Mg₂PdIn [P6₃/mmc] by r2SCAN meta-GGA => ε2 at 0.5 eV excluding the intraband (Drude) term 37, ε2 at 0.75 eV excluding the intraband (Drude) term 14, ε2 at 1 eV excluding the intraband (Drude) term 9.0, ε2 at 1.25 eV excluding the intraband (Drude) term 9.6, ε2 at 1.5 eV excluding the intraband (Drude) term 16, ε2 at 2 eV excluding the intraband (Drude) term 19
Mg₃Zn₂Sn [P4/mmm] by r2SCAN meta-GGA => ε2 at 0.5 eV excluding the intraband (Drude) term 80, ε2 at 0.75 eV excluding the intraband (Drude) term 46, ε2 at 1 eV excluding the intraband (Drude) term 63, ε2 at 1.25 eV excluding the intraband (Drude) term 29, ε2 at 1.5 eV excluding the intraband (Drude) term 15, ε2 at 2 eV excluding the intraband (Drude) term 14
NiCu₅Zn [Cm] by r2SCAN meta-GGA => ε2 at 3 eV excluding the intraband (Drude) term 7.7, ε2 at 5 eV excluding the intraband (Drude) term 7.5
TiMnPt₂ [P4/mmm] by r2SCAN meta-GGA => ε2 at 0.5 eV excluding the intraband (Drude) term 20, ε2 at 0.75 eV excluding the intraband (Drude) term 18, ε2 at 1 eV excluding the intraband (Drude) term 18, ε2 at 1.25 eV excluding the intraband (Drude) term 21, ε2 at 1.5 eV excluding the intraband (Drude) term 29, ε2 at 2 eV excluding the intraband (Drude) term 40
Zr₄BiSbP₂ [P6̄m2] by r2SCAN meta-GGA => ε2 at 0.5 eV excluding the intraband (Drude) term 56, ε2 at 0.75 eV excluding the intraband (Drude) term 43, ε2 at 1 eV excluding the intraband (Drude) term 33, ε2 at 1.25 eV excluding the intraband (Drude) term 27, ε2 at 1.5 eV excluding the intraband (Drude) term 21, ε2 at 2 eV excluding the intraband (Drude) term 17
Mg₅Pd [Pmma] by r2SCAN meta-GGA => ε2 at 3 eV excluding the intraband (Drude) term 4.3, ε2 at 5 eV excluding the intraband (Drude) term 1.8
Pd4BiAs [P21/m] by r2SCAN meta-GGA => ε2 at 3 eV excluding the intraband (Drude) term 11, ε2 at 5 eV excluding the intraband (Drude) term 7.5
SrSn₄ [Imma] by r2SCAN meta-GGA => ε2 at 3 eV excluding the intraband (Drude) term 10, ε2 at 5 eV excluding the intraband (Drude) term 4.3
Ti₄Mo₃Ir [Pmmm] by r2SCAN meta-GGA => ε2 at 0.5 eV excluding the intraband (Drude) term 78, ε2 at 0.75 eV excluding the intraband (Drude) term 48, ε2 at 1 eV excluding the intraband (Drude) term 37, ε2 at 1.25 eV excluding the intraband (Drude) term 25, ε2 at 1.5 eV excluding the intraband (Drude) term 23, ε2 at 2 eV excluding the intraband (Drude) term 22
ZrNiSi [Pnma] by r2SCAN meta-GGA => ε2 at 3 eV excluding the intraband (Drude) term 14, ε2 at 5 eV excluding the intraband (Drude) term 9.2
KRu4O8 [I4/m] by r2SCAN meta-GGA => ε2 at 0.5 eV excluding the intraband (Drude) term 5.1, ε2 at 0.75 eV excluding the intraband (Drude) term 9.0, ε2 at 1 eV excluding the intraband (Drude) term 7.9, ε2 at 1.25 eV excluding the intraband (Drude) term 6.2, ε2 at 1.5 eV excluding the intraband (Drude) term 15, ε2 at 2 eV excluding the intraband (Drude) term 6.0
Sc₂CoNiAl [Imm2] by r2SCAN meta-GGA => ε2 at 0.5 eV excluding the intraband (Drude) term 48, ε2 at 0.75 eV excluding the intraband (Drude) term 32, ε2 at 1 eV excluding the intraband (Drude) term 23, ε2 at 1.25 eV excluding the intraband (Drude) term 21, ε2 at 1.5 eV excluding the intraband (Drude) term 24, ε2 at 2 eV excluding the intraband (Drude) term 22
BaCu₂InSe₄ [I4̄2m] by r2SCAN+rVV10 => ε2 at 0.5 eV excluding the intraband (Drude) term 9.2, ε2 at 0.75 eV excluding the intraband (Drude) term 2.4, ε2 at 1 eV excluding the intraband (Drude) term 0.83, ε2 at 1.25 eV excluding the intraband (Drude) term 0.98, ε2 at 1.5 eV excluding the intraband (Drude) term 2.6, ε2 at 2 eV excluding the intraband (Drude) term 4.7
La₆As₃TeS₂ [C2/m] by r2SCAN+rVV10 => ε2 at 3 eV excluding the intraband (Drude) term 5.1, ε2 at 5 eV excluding the intraband (Drude) term 7.4
La12ZnSi5 [Immm] by r2SCAN meta-GGA => ε2 at 3 eV excluding the intraband (Drude) term 12, ε2 at 5 eV excluding the intraband (Drude) term 6.2
Y2FeRh2Ir2B4 [Fmmm] by r2SCAN meta-GGA => ε2 at 0.5 eV excluding the intraband (Drude) term 17, ε2 at 0.75 eV excluding the intraband (Drude) term 16, ε2 at 1 eV excluding the intraband (Drude) term 32, ε2 at 1.25 eV excluding the intraband (Drude) term 30, ε2 at 1.5 eV excluding the intraband (Drude) term 27, ε2 at 2 eV excluding the intraband (Drude) term 23
Sc₂MnCuC [P4/mmm] by r2SCAN meta-GGA => ε2 at 3 eV excluding the intraband (Drude) term 12, ε2 at 5 eV excluding the intraband (Drude) term 6.5
TaW₆Mo [P4/mmm] by r2SCAN meta-GGA => ε2 at 3 eV excluding the intraband (Drude) term 21, ε2 at 5 eV excluding the intraband (Drude) term 22
Y₃CBi [Cmmm] by r2SCAN meta-GGA => ε2 at 3 eV excluding the intraband (Drude) term 12, ε2 at 5 eV excluding the intraband (Drude) term 7.8
CaAl [I4/mmm] by r2SCAN meta-GGA => ε2 at 0.5 eV excluding the intraband (Drude) term 23, ε2 at 0.75 eV excluding the intraband (Drude) term 22, ε2 at 1 eV excluding the intraband (Drude) term 29, ε2 at 1.25 eV excluding the intraband (Drude) term 35, ε2 at 1.5 eV excluding the intraband (Drude) term 34, ε2 at 2 eV excluding the intraband (Drude) term 17
BaCd₂ [Imma] by r2SCAN meta-GGA => ε2 at 0.5 eV excluding the intraband (Drude) term 81, ε2 at 0.75 eV excluding the intraband (Drude) term 50, ε2 at 1 eV excluding the intraband (Drude) term 24, ε2 at 1.25 eV excluding the intraband (Drude) term 19, ε2 at 1.5 eV excluding the intraband (Drude) term 21, ε2 at 2 eV excluding the intraband (Drude) term 17
La₂Mg₃Ag₄ [Cmce] by r2SCAN meta-GGA => ε2 at 3 eV excluding the intraband (Drude) term 6.5, ε2 at 5 eV excluding the intraband (Drude) term 5.3
La₂RhAu₃Ga₄ [P4̄m2] by r2SCAN meta-GGA => ε2 at 0.5 eV excluding the intraband (Drude) term 93, ε2 at 0.75 eV excluding the intraband (Drude) term 53, ε2 at 1 eV excluding the intraband (Drude) term 36, ε2 at 1.25 eV excluding the intraband (Drude) term 25, ε2 at 1.5 eV excluding the intraband (Drude) term 19, ε2 at 2 eV excluding the intraband (Drude) term 18
CaLaPt₅Ge₂ [P4/mmm] by r2SCAN meta-GGA => ε2 at 3 eV excluding the intraband (Drude) term 11, ε2 at 5 eV excluding the intraband (Drude) term 8.1